{"formula": "AlPt₄Si", "sg": "P4/nmm, tetragonal", "xc": "GGA-PBEsol", "ρ [g cm⁻³]": 14.91, "DOS at the Fermi level [per eV per atom]": 0.17}
{"formula": "AuHf₂", "sg": "I4/mmm, tetragonal", "xc": "r²SCAN", "shear modulus [GPa]": 65, "Young's modulus (Y) [GPa]": 170}
{"formula": "Al₃Pd₂La", "sg": "P6/mmm, hexagonal", "xc": "GGA-PBEsol", "heat of formation [eV per atom]": -0.84}
{"formula": "Mn₂CoNaO₆", "sg": "Cm, monoclinic", "xc": "GGA-PBE", "largest local moment [μB]": 2.44, "spontaneous magnetization [T]": 0.43, "magnitude of the spin polarization at the Fermi level [%]": 100, "energy advantage of parallel spin alignment over the best alternative arrangement [meV per magnetic atom]": -86.3}
{"formula": "NbOCl₂", "sg": "C2/c, monoclinic", "xc": "r²SCAN", "volume per atom [Å^3/atom]": 21.4}
{"formula": "Li2Fe3O5", "sg": "P-1", "xc": "r²SCAN", "volume per atom [Å^3/atom]": 9.1}
{"formula": "AuRbSeS", "sg": "Cmmm, orthorhombic", "xc": "r2SCAN+rVV10", "volume per atom [Å^3/atom]": 27.4}
{"formula": "alpha-CoI₂", "xc": "r2SCAN+rVV10", "volume per atom [Å^3/atom]": 30.5}
{"formula": "Cs2LiBiF6", "sg": "Fm-3m", "case": "no spin", "xc": "r2SCAN+rVV10", "shear modulus [GPa]": 17, "Young's modulus (Y) [GPa]": 46}
{"formula": "CsBiCoO4", "sg": "P1", "xc": "r2SCAN+U", "volume per atom [Å^3/atom]": 21.0}
{"formula": "Pt₆PrB₂", "sg": "P6/mmm, hexagonal", "xc": "r²SCAN", "heat of formation [eV per atom]": -0.29}
{"formula": "K2Mn(BO3)2", "sg": "R-3m", "xc": "r²SCAN", "net spin moment [Bohr magnetons per atom]": 0.00}